## PbNbO3 (lead niobium oxide) [Pm-3m, no. 221], V_O^×, supercell size: 40 atoms, reference: pure elements
r²SCAN results
ΔEf: 4.46 eV

## Ti-Pd-Zn compound TiPd3Zn2 [P4/mmm, no. 123], V_Ti^×, supercell size: 24 atoms, reference: pure elements
r²SCAN results
ΔEf: 2.25 eV

## La3InSn3 [P-1], neutral La vacancy (7-fold site), 28-atom cell, from the pure elements
r²SCAN results
ΔEf: 2.94 eV

## Rh-Au-Bi compound RhAu2Bi4 [C2/m, no. 12], V_Rh^×, supercell size: 28 atoms, reference: pure elements
PBEsol results
ΔEf: 0.40 eV

## K4NaAt5 [R-3m, no. 166], V_At^× (site 2 of 3), supercell size: 30 atoms, reference: pure elements
PBEsol results
ΔEf: 3.18 eV

## MgScTiS4 (magnesium scandium titanium sulfide) [Imma, no. 74], Sc_Mg^×, supercell size: 28 atoms, reference: pure elements
BEEF-vdW results
remark: doubtful: it includes the strain energy of another functional's geometry
ΔEf: -0.49 eV

## Zr4Mo4CN7 [Pm, no. 6], V_Mo^× (site 1 of 4), supercell size: 32 atoms, reference: pure elements
r²SCAN results
ΔEf: 0.11 eV

## BaOsFeO6 (barium osmium iron oxide) [P312, no. 149], Fe_i^×, supercell size: 27 atoms, reference: pure elements
r2SCAN+rVV10 results
remark: doubtful: it includes the strain energy of another functional's geometry
ΔEf: -0.89 eV